Computed values

r2SCAN run on orthorhombic Ir3Zr2Hf(112) surface [Immm, #71] finished: surface energy per unit area = 2.00 J m-2
r2SCAN+U+rVV10 run on orthorhombic GaBiO3 [Pnma, #62] finished: minimum energy separation to the next conduction band for states near the CBM = 0.03 eV, minimum directional electron effective mass = 0.62 m0, maximum directional electron effective mass = 1.01 m0, abs(Ec↑ − Ec↓) = 0.00 eV, vertical energy gap from the conduction band edge to the next band up = 0.43 eV, smallest energy separation to the next band among states near the valence band maximum = 0.00 eV
HSE06 run on SrNb2O4 [Pbcm] finished: E_f = -2.75 eV/atom
r2SCAN run on cubic AgCu4Dy [F-43m, #216] finished: E_f = -0.25 eV/atom
r2SCAN run on Mg3N2 [Ia-3] finished: theoretical density = 2.75 g/cc, ΔE vs. competing phases = -374 meV per atom, cohesive energy = 3.88 eV/atom; vs lab value: density = 2.712 g/cm³ (298 K), cohesive energy = 439.58 kcal/mol, or 3.8124 eV per atom (0 K)
r2SCANh run on monoclinic BiZn8O14B2H3 [C2, #5] finished: E_f = -1.59 eV/atom
r2SCAN run on Ba2Pd7ZnP3 [I-4m2] finished: theoretical density = 8.10 g/cc, ΔE vs. competing phases = 46 meV per atom, cohesive energy = 4.16 eV/atom, Fermi-level density of states = 0.48 per eV per atom
r2SCAN run on monoclinic magnesium chromate [C2/m, #12] finished: theoretical density = 3.15 g/cc, ΔE vs. competing phases = 14 meV per atom, cohesive energy = 5.02 eV/atom
r2SCAN run on orthorhombic RuTiSi [Ima2, #46] finished: magnetic moment = 0.00 Bohr magnetons per atom
r2SCAN run on monoclinic Ga3Fe7(11-2) surface [C2/m, #12] finished: electron work function = 4.67 eV
DD-RSH-CAM with spin-orbit coupling run on InSbSe [Pnma] finished: calculated minimum direct energy gap less the fundamental gap with the dielectric-dependent range-separated hybrid DD-RSH-CAM = 0.15 eV
r2SCAN run on alpha-TeO2 [P41212] finished: shear modulus G = 20 GPa, Young's modulus E = 52 GPa; vs lab value: shear modulus = 20.4 GPa (paratellurite, 298 K, isotropic average), Young's modulus = 45 GPa